Simulation summary

Q: What does PBEsol give for rocksaline MgMoN2 (uniaxial [0001] strain of +1%)?
A: The static dielectric constant is 16.

Task: estimate the PBEsol result for Cs2AgRhCl6 (P-3m1, #164) (+2% isotropic strain within the (10-10) plane).
Answer: static dielectric constant 7

Task: estimate the PBEsol+U+D3(BJ)-ATM result for ZnGa2Te2Se2 (C2, #5) (remark: doubtful).
Answer: static dielectric constant 13

Q: What does r2SCAN give for AgAuAlAsS4 (P1, #1)?
A: The static dielectric constant is 11.

Q: What does PBEsol give for KBrCl2 (P63/mmc)?
A: The static dielectric constant is 6.

Q: What does r2SCAN give for MgZnHgO3 (P2/m, #10)?
A: The static dielectric constant is 14.

Task: estimate the PBEsol result for Ba3SrMg2P4 (Cm, #8) (remark: doubtful).
Answer: static dielectric constant 17

Task: estimate the r2SCAN result for orthorhombic lanthanum indate (Pnma, #62).
Answer: static dielectric constant 25
Experimentally, it has a static permittivity of 39 (perovskite).

Q: What does PBEsol give for CsKSb2O4 (C2, #5) (remark: doubtful: it relaxed to a cell whose proportions differ from the given one's by over 8%)?
A: The static dielectric constant is 9.

Task: estimate the PBEsol result for ZnGa2SnN4 (I-4) (remark: doubtful).
Answer: static dielectric constant 12

Q: What does r2SCAN give for Li2MgCl4 (Cmmm, #65)?
A: The static dielectric constant is 9.

Q: What does r²SCAN+D3(BJ) give for CuCdI3 (C2/m)?
A: The static dielectric constant is 9.

Task: estimate the r2SCAN result for lithium hexafluorosilicate (P-31m, #162).
Answer: static dielectric constant 7

Q: What does PBEsol give for barium zirconate (R-3, #148)?
A: The static dielectric constant is 16.
Measurements on BaZrO3 (perovskite, Pm-3m) find a static permittivity of 40 (ceramic).

Q: What does r²SCAN+D3(BJ)-ATM give for BAl2N3 (Imm2)?
A: The static dielectric constant is 11.

Q: What does r2SCAN give for BeZn3Se4 (Pm, #6)?
A: The static dielectric constant is 9.

Task: estimate the PBEsol result for beta-gallium oxide (-1% isotropic strain within the (001) plane).
Answer: static dielectric constant 12
Measurements on unstrained Ga2O3 (β, monoclinic, C2/m) find a static permittivity of 10.

Q: What does PBEsol give for ordered Sn0.5Si0.5S2 (I-4, #82)?
A: The static dielectric constant is 9.

Q: What does r2SCAN give for SrTa2O6 (C2/m) (+2.4% shear strain between [100] and [010])?
A: The static dielectric constant is 12.
Measurements on unstrained SrTa2O6 (phase not stated) find a static permittivity of 110.

Q: What does PBEsol give for Mg2Zn3Se3S2 (Cm)?
A: The static dielectric constant is 9.

Q: What does PBEsol give for Li3MoO3F3 (R3, #146) (-1% isotropic strain within the (0001) plane)?
A: The static dielectric constant is 10.

Task: estimate the PBEsol result for CsAlSeS (Ama2, #40) (uniaxial [001] strain of +0.5%).
Answer: static dielectric constant 8

Task: estimate the PBEsol result for Rb3AuSeS (R3c, #161).
Answer: static dielectric constant 7

Q: What does r²SCAN+D4 give for CdAl4O7 (C2/c, #15)?
A: The static dielectric constant is 10.